Calculated properties

With r2SCAN with semicore states, we obtain for an O atom (bonded to 1 Ga and 2 Zn at 1.84 to 1.91 Å) (the lower in coupling of 2 such) in InGaZnO4 (amorphous, low density, 5.53 g/cm³) (quenched, defect-free, sample ID 3) (remark: such values missed their lab check; a learned potential made the glass) a quadrupole coupling C_Q of ¹⁷O of 4.77 MHz.
Calculations on an added Mo atom in a-Ru50Ta50 (inserted into the largest voids, then relaxed, average over sites) with r²SCAN (remark: this method missed its lab check; a learned potential made the glass; single hops understate the barrier to diffusion) yield a barrier of the easiest single hop of 1.62 eV.
With r²SCAN, we obtain for the O-decorated coherent Rh(111)/Ru(0001) interface (area per solute 0.75 nm², surface cell ratio 1:1, relative rotation 0°, residual Ru strain -0.6% / -0.6%) (remark: this method missed its lab check; an idealized interface, with no sites tried inside the Ru; the host has moments that may be an artifact; the conductor would break within itself first) a Rice-Wang change in the work of separation per solute atom (negative if embrittling) (solute on the Ru fracture surface) of -3.87 eV and a change in the work of separation per area (solute on the Ru fracture surface) of -0.83 J/m².
Calculations on the reaction B-C + NH3 → B-NH2 + H-C of one molecule with one B-C bond in a-SiBCN (8 at.% H, Si28B24N54C8H10 supercell) (one typical scissile bond (1.57 Å), attack at B bearing 2 N and 1 C, leaving-group C attached to 2 B and 2 Si at 108°, 113° and 114° to the scissile bond) with PBE0-D3(BJ) on r2SCAN+rVV10 geometries (remark: the same calculation in r2SCAN+rVV10 missed its lab check on reaction energies; the glass is a bond-switching model; this glass's gap and easiest reactions may be those of defects) yield a reaction energy (from the free gas and the empty glass, negative if favourable) of -0.09 eV.
With rev-vdW-DF2, we obtain for Mo(CO)5 adsorbed on (112)-oriented, Si-terminated tetragonal MoSi2 after prior adsorption of 2.4 Cl atoms/nm² (slab area 1.65 × 10⁻¹⁴ cm² per cell) a net Bader charge on the adsorbate of -0.07 e, a work function change on adsorption of 0.04 eV and a highest harmonic wavenumber of the adsorbate of 2044 cm-1.
Calculations on ZrNi2Al5 (I4/mmm) ((101) top surface, current in that plane and perpendicular to [010], single crystal with fully diffuse surfaces) with r2SCAN + a Boltzmann size-effect model (remark: not checked against measurements; its bulk resistivity comes from a calculation that missed its lab check) yield a thin-film resistivity at 295 K (5 nm thick) of 63.8 μΩ cm, a thin-film resistivity at 295 K (10 nm thick) of 45.5 μΩ cm and a thin-film resistivity at 295 K (20 nm thick) of 35.4 μΩ cm.
Calculations on an O atom (neighbours In at 2.10 Å (which has 5 O), In at 2.25 Å (6 O), In at 2.25 Å (6 O), In at 2.30 Å (6 O)) in amorphous In2O3 (quenched, defect-free, sample ID 1) with HSE06 ΔSCF on r2SCAN geometries (remark: not checked against measurements; a learned potential made the glass) yield a core-level O 1s binding-energy shift (relative to its element's mean in the defect-free film) of -0.03 eV.
With HSE06 on r2SCAN+rVV10 geometries, we obtain for layered hexagonal (held flat) AlN with B on 25% of the cation sites, with the dopants confined to every second basal plane (stress-free, Al36B12N48 cell) (remark: not checked against measurements) an energy relative to the wurtzite phase of 320.2 meV per formula unit.
Calculations on vacancy-mediated migration of copper in niobium diboride (P6/mmm, #191) (Nb-site substitutional–vacancy pair, vacancy also on the Nb site) with PBEsol on r2SCAN geometries (remark: not checked against measurements; activation energies built on it missed their lab check) yield a migration barrier (within the (001) plane) of 5.33 eV, a upper bound on the migration barrier (in all three dimensions) of 8.41 eV and a top of the highest hop in which the guest moves (above the lowest guest-vacancy pair) of 5.33 eV.
With HSE06-D3(BJ)//r2SCAN+rVV10, we obtain for the reaction O-H* + MoO2Cl2 → O-MoO2Cl* + HCl at a full inhibitor layer of butyltrihydroxysilane (bound by Si(nBu)(OH)3 + H* → SiC4H11O2* + H2O; 2.8 per nm²), less one molecule per cell, on OH-terminated amorphous SiO2 (4.1 OH nm⁻²) (1.45 nm² of surface per supercell) (remark: not checked against measurements; one patch of a glass that a learned potential made; the slab has a lower form) a transition-state energy (relative to the separated reactants) of -0.58 eV, an activation barrier (from the adsorbed state) of 0.45 eV, a reaction energy (from the separated reactants to the adsorbed products) of -1.04 eV and a reaction energy (from the separated reactants to the separated products) of -0.63 eV.
Calculations on iridium (Fm-3m, #225) ((111)[11-2] shear superimposed on a constant hydrostatic tensile stress of 2 GPa, other stress components relaxed, stress and strain relative to the hydrostatic state) with r²SCAN yield a stiffness of the softest long-wavelength acoustic wave (at 7% shear strain) of 145.4 GPa and a stiffness of the softest long-wavelength acoustic wave (at 10.5% shear strain) of 94.4 GPa.
With r2SCAN+rVV10, we obtain for perovskite-phase CaTiO3 with Sn occupying 3 of the Ti sites in 8 formula units (one SQS supercell relaxed to zero stress, P1 symmetry, pseudocubic a ≤ b ≤ c) (remark: not checked against measurements; includes local shifts around the defects) a mean polar displacement of Ti along a of 0.038 Å, a mean polar displacement of Ti along b of 0.022 Å and a mean polar displacement of Ti along c of 0.033 Å.
Calculations on pseudomorphic Pt on Ir(100) (2 monolayers) with r2SCAN+rVV10 yield a work function of 5.78 eV, a shortest distance from the first layer to substrate Ir of 2.74 Å, a Bader charge per atom of the first layer of -0.01 e, a magnitude of the top layer's Hirshfeld spin moment per atom of 0.00 μB and a top layer's d-band centre relative to the Fermi level of -2.29 eV.
Calculations on lanthanum-doped wurtzite AlN, 25% of cation sites, column-ordered along the c direction (unstrained Al36La12N48 supercell) with HSE06 (remark: the same calculation in r2SCAN+rVV10 missed its lab check) yield an optical permittivity perpendicular to c of 5.32 and an optical permittivity along c of 5.14.
Calculations on Ir on Zr's site in monoclinic ZrO2 (P21/c) (in the growth that favours it most, with chemical potentials relative to the elements of -0.66 eV for Ir and -9.04 eV for Zr) with r2SCAN with HSE06 band edges (remark: not checked against measurements) yield a formation energy with Fermi level at valence band top (charge +3) of -1.66 eV, a formation energy with Fermi level at valence band top (charge +2) of -1.21 eV, a formation energy with Fermi level at valence band top (charge +1) of 0.04 eV, a formation energy with Fermi level at valence band top (charge 0) of 1.87 eV, a formation energy with Fermi level at valence band top (charge -1) of 4.52 eV and a formation energy with Fermi level at valence band top (charge -2) of 8.94 eV.
Calculations on In-doped wurtzite AlN with In on 25% of cation sites, filling adjacent (0001) planes one after another (unstrained Al36In12N48 supercell) with r2SCAN+rVV10 (remark: this method missed its lab check) yield an optical permittivity perpendicular to c of 4.83 and an optical permittivity along c of 5.13.